{"formula": "a single Nb adatom on TiN(111), with a full layer of NH in the places of the next N", "case": "unreacted with the surface", "xc": "GGA-PBEsol", "remark": "the same calculation in r2SCAN+rVV10 missed its lab check; rests on an intact structure that is metastable against reacting with the surface; the program warned about an electronic state; an idealized termination", "binding energy against the free atom (positive if bound) [eV]": 5.75}
{"formula": "H-covered Ge(110)", "case": "neutral Se atom on Ge's site, 1.36 nm² supercell", "xc": "RPBE//r2SCAN+rVV10", "remark": "r2SCAN+rVV10 missed its lab check; includes a rearrangement of the surface", "segregation energy from the sixth atomic layer to the second atomic layer (negative if favourable) [eV]": -0.67}
{"formula": "O₃ adsorbed at the bare (001) facet of anatase-phase TiO₂", "case": "coverage 0.78 per nm², reacted: split into O2 (on O and Ti) and O (on O and Ti), 1 O-O bond opened", "xc": "rev-vdW-DF2//r2SCAN+rVV10", "remark": "the real surface's reconstruction is left out; the surface is metastable, as it has a lower form; other products may be lower", "reactive adsorption energy from the gas (negative if exothermic) [eV]": -1.75}
{"formula": "reaction Ru(CH2CHCH2)2(cod)* → Ru(CH2CHCH2)(CH2CHCH)(cod)* + H* on Ru(0001) precovered with 7.5 O per nm²", "case": "1.59 nm² cell, cod: 1,5-cyclooctadiene", "xc": "RPBE//rev-vdW-DF2", "remark": "the reactant is unbound in this method, so this means little", "activation barrier from the adsorbed reactant [eV]": 0.78}
{"formula": "wurtzite gallium nitride", "case": "rhenium-for-gallium substitution, charge +4, atom: N with 1 Re at 1.83 Å and 3 Ga at 2.14 Å, 1.8 Å from the defect", "xc": "HSE06 ΔSCF on r2SCAN geometries", "remark": "such values missed their lab check; less sure, as charge may have moved towards the hole", "core-level N 1s binding-energy shift (relative to the perfect crystal) [eV]": 3.04}
{"formula": "Si vacancy near the SiO₂/relaxed Si₀.₇₅Ge₀.₂₅(001) interface", "case": "1.2 Å into the Si0.75Ge0.25 from interface 1, at a site bonded to 1 Ge + 1 O + 2 Si, Fermi level at the VBM of Si0.75Ge0.25, against Si", "xc": "HSE", "remark": "one site in one model; includes a wider rearrangement of the stack; its rebonding leaves an atom further out short of a bond; not checked against measurements", "formation energy (charge 0) [eV]": 2.66}
{"formula": "O vacancy decorated with 2 H atoms in the interfacial region of HfO₂ on GaN(0001)", "case": "GaN(0001)/a-HfO₂, Ga face, interface 1, distance 0.8 Å into a-HfO₂", "xc": "HSE", "remark": "one site in one model", "net spin moment (charge state +2) [μB]": 0.00}
{"formula": "HfO₂ (hafnium oxide)", "sg": "Pca2₁", "case": "tungsten-for-hafnium substitution, N↑ − N↓ equivalent to 0 μB at q = -4 and 1 μB at q = -5", "xc": "r²SCAN", "remark": "one charge is never the lowest (negative U); an unsure charge correction; one charge would lose its carrier to a band; from an extrapolated curve; such barriers missed their lab check, and real ones can be far lower", "Marcus capture barrier (electron capture at charge -4) [eV]": 0.24}
{"formula": "BN (boron nitride)", "sg": "F4̄3m", "case": "vacancy–oxygen complex (V_N–O_N), in the most stable geometry along its diffusion pathway", "xc": "r²SCAN", "remark": "the pair may not be bound; a rival form or path lies close; not checked against measurements", "relaxation volume (charge +2, Fermi level at the valence band top) [Å³]": 0.0, "relaxation volume (charge +2, Fermi level at the conduction band bottom) [Å³]": 1.1}
{"formula": "beryllium-doped wurtzite ZnO (8.33% of cation sites)", "case": "(0001)-oriented film at -3% epitaxial strain, biaxial, one Zn₄₄Be₄O₄₈ special quasirandom structure, uniform switching through the hexagonal layered (h-BN-type) phase", "xc": "r2SCAN+rVV10", "remark": "this method missed its lab check; real films switch at far lower fields", "intrinsic coercive field from the path's steepest slope (forward) [MV/cm]": 46.9, "intrinsic coercive field from the path's steepest slope (backward) [MV/cm]": 47.1}
{"formula": "O vacancy in amorphous Al–Sn–Zn–O with a cation ratio Al:Sn:Zn of 1:2:4", "xc": "r²SCAN", "remark": "a learned potential made the glass; probably too shallow; leaves out levels buried in the valence band", "standard deviation over sites of the filled Kohn-Sham defect level (charge 0) [eV]": 0.23}
{"formula": "adsorbed CH₃OH on the iridium (211) surface already bearing 1.6 methylcyclopentadienyl groups per square nanometer", "case": "supercell area of 1.82 nm²", "xc": "optB88-vdW//rev-vdW-DF2", "remark": "the same calculation in rev-vdW-DF2 missed its lab check on clean surfaces; the clean surface's cell may differ in width", "change in adsorption energy from the clean surface (positive if weaker) [eV]": 0.11}